{"formula": "low-density amorphous structure of InGaZnO4 at 4.75 grams per cubic centimetre", "case": "In atom (bonded to 5 O; 3.54 Å from the defect) at an O vacancy (charge +2; the missing O was bonded to 1 In and 3 Zn; nearest metals In at 2.0 Å, Zn at 2.0 Å, Zn at 2.3 Å, Zn at 3.1 Å and Zn at 3.2 Å)", "xc": "LAK on r²SCAN geometries", "remark": "such values missed their lab check, which had only other elements; a learned potential made the glass; the sign means little, as η is near 1", "¹¹⁵In NMR quadrupolar coupling parameter C_Q [MHz]": -208}